According to HISS, a Ga dangling bond (backed by three N) with added SH near the interface of Al2O3 on Al0.25Ga0.75N(0001) (in the Al0.25Ga0.75N, 0.8 Å away from interface 1 with Al2O3, gallium face (0001)) (remark: one site in one model; the site was built around H, so may be tight; a lower structure may be missing; its depth differs with its charge; not checked against measurements) has a passivation reaction energy (negative if exothermic) exchanging atoms with orthorhombic S8 and H2 molecules (Fermi level at mid-gap of Al0.25Ga0.75N) of 0.61 eV and a H2S-based passivation reaction energy with 1/2 H2 by-product (negative if exothermic), Fermi energy at mid-gap of Al0.25Ga0.75N of 1.11 eV. According to LAK on r²SCAN geometries, a Zn atom (bonded to 4 O; 3.38 Å from the defect) at an O vacancy holding two H (charge +2; as one H on metal and a hydroxyl; the missing O was bonded to 1 Ga and 3 Zn; nearest metals Ga at 1.7 Å, Zn at 2.1 Å, Zn at 2.3 Å, Zn at 2.9 Å and Ga at 3.4 Å) in gallium zinc oxide (amorphous, 1 Ga per 2 Zn) (remark: such values missed their lab check; a learned potential made the glass) has a zinc-67 quadrupolar coupling C_Q of 21.1 MHz. According to DLPNO-CCSD(T)/CBS//B3LYP-D4 plus ωB97M-V/SMD solvation, the oxidation of the In–P bond in the InP cluster model In(OH)2(H2O)-PH2 by H2O2 in aqueous solution (multistep oxidation, 1 extra explicit water, 1 M etchant) (remark: this method missed its lab check; the metal has fewer neighbors than in many solids, so may react far more easily than its film; the metal may hold too few waters; ωB97M-V's barriers on metals are below measured ones) has a largest free energy barrier at 25 °C measured from the reactants or any preceding minimum of 99.5 kJ/mol and a log10 k (Eyring, per bond, k in s⁻¹, 25 °C, 1 M etchant) of -4.6. According to ωB97X-D3(BJ), the pre-reaction complex of the gas-phase protolysis W(OH)2Br3 + H2O → W(OH)3Br2 + HBr (calculated as a doublet) has an entropy minus the summed entropies of the isolated reactants, all at 1 bar and 298 K of -143.4 J/(mol K), a Hirshfeld group charge Q of the atoms originating from the first reactant of -0.22 e and a spin density summed over the first reactant's atoms of 0.99. According to rev-vdW-DF2//r²SCAN+rVV10, the removal of one surface atom as CCl2(g) on diamond(100)-(2×1), with one H on each dimer atom, after replacing 7.9 H per nm² by Cl (1.01 nm² surface cell) (remark: not checked against measurements; an upper bound) has a removal energy of the most easily removed site found, with surface species providing any ligands of 9.50 eV. According to r²SCAN+rVV10, a single Ni atom adsorbed on clean GaAs(110) (remark: the adatom is metastable, as it's lower once it enters or rearranges the surface) has a distance to the closest Ga atom at the energetically most favorable site of 2.11 angstrom, a height above the topmost atom of the clean surface at the most stable adsorption site of 0.73 angstrom, a Bader charge at the most stable site of 0.00 e and an adatom spin moment magnitude (Hirshfeld) at the preferred adsorption site of 0.00 μB. At the optB88-vdW//rev-vdW-DF2 level, the reaction Ru(cymene)(chd)* → Ru(cymene)* + chd* on Ru(10-11) (chd: 1,3-cyclohexadiene, cymene: p-cymene) (remark: this method puts whole depositions too far uphill) shows a reaction energy with each species adsorbed separately of -3.25 eV. According to r²SCAN+rVV10//rev-vdW-DF2, the reaction ZrBr* + H* → Zr* + HBr* on Si-terminated ZrSi2(021) (axes c < a < b) (remark: the same calculation in rev-vdW-DF2 missed its lab check; the path's real top is probably higher; probably too high; only an estimate, as no saddle converged; the top lies below the separated reactants or products) has an activation energy relative to the separately adsorbed reactants of 2.72 eV. At the rev-vdW-DF2//r²SCAN+rVV10 level, the removal of one surface atom as AuCl3(g) on initially bare Au(111), after adsorbing 4.6 Cl per nm² (0.87 nm² cell) (remark: not checked against measurements; an upper bound) shows a removal energy of the most easily removed site found, with surface species providing any ligands of 3.93 eV. At the r²SCAN+rVV10//rev-vdW-DF2 level, the elementary step Al(C2H5)3* → Al(C2H5)2* + C2H5* on CoAl(110) (Al/Co termination) precovered with 2.2 CH2CHCH2 per nm² (surface cell area 0.91 nm²) (remark: the same calculation in rev-vdW-DF2 missed its lab check on clean surfaces' barriers; no saddle, as the path falls straight to the products; the slab's lower magnetic state isn't used; the top lies below the separated reactants or products) shows an apparent barrier along the proposed path, referenced to the gas-phase reactant of -1.31 eV. At the HISS level, the F_N substitutional defect near the Si3N4/GaN interface, polar-face model (in the GaN, 1.2 Å away from interface 1 with Si3N4, gallium face (0001)) (remark: one site in one model; shallow levels aren't counted) shows a stable charge state q at EF = EV (GaN) of 2 e and an equilibrium charge state with EF at the conduction band edge of GaN of 0.00 e. At the RPBE on rescaled PBEsol geometries level, the [010] step on the (100) surface of Pt (space group Fm-3m, no. 225) (obtained from the unreconstructed stepped (501) surface with single-layer steps and 9.8 Å terraces) (remark: the same calculation in r2SCAN+rVV10 missed its lab check) shows an energy to form one repeat length of step edge of 128 meV and a step formation energy β per unit length of 32.0 meV/Å. At the HSE06 level, Cl occupying the oxygen site in underdense a-InGaZnO4 (ρ = 5.53 g cm⁻³) (EF = EC, relative to ½Cl2 and ½O2, O site with In neighbors at 2.14, 2.18, 2.25 and 2.26 Å in the pristine host) (remark: a learned potential made the glass; not checked against measurements; one site in one model) shows a charged-state formation energy (q = +1) of 0.55 eV. According to DD-PBE0 on HSE06 geometries, aluminum at the hafnium position next to nitrogen at the oxygen position in Hf1 O2 (space group Pca2_1, no. 29) (charge +1, spin 1/2, on the O site with 3 Hf at a mean 2.10 Å, about C1 symmetry, nucleus: Al with 4 O at 1.81 to 2.02 Å and 1 N at 1.93 Å, part of the defect, 1.93 Å from the atom with the most spin) (remark: the electron may be partly the host's own; the isotropic part lacks core polarization) has a ²⁷Al Fermi contact coupling A_iso of -33.1 MHz and a ²⁷Al dipolar hyperfine coupling b (A∥ = a_iso + 2b) of 0.73 MHz. According to LDA on PBEsol geometries, random substitution of scandium by zirconium in Al3 Sc1 (space group Pm-3m, no. 221) (Sc-site fraction 48%, overall site fraction 12.0/100) has a density of states at the Fermi level of 0.31 states/(eV atom). According to ωB97X-D3(BJ), the gas-phase ligand exchange Cu(iPr-amd) + Zn(C2H5)2 → Cu(C2H5) + Zn(iPr-amd)(C2H5) (iPr-amd: N,N'-diisopropylacetamidinate) has an entropy of reaction at 298 K and 1 bar of -6.8 J/(mol K).